Simulation summary

- CaGa4O7 in C2/c, Pb substituting for Ga (site 2 of 2), 1 in 8: r2SCAN+rVV10 total magnetic moment per cell 1 μB, highest spin moment of any atom 0.212 μB
- monoclinic AlNbO4 in C2/m, Rh substituting for Nb, 1 in 6: vdW-DF-cx total magnetic moment per cell 2 μB, highest spin moment of any atom 0.904 μB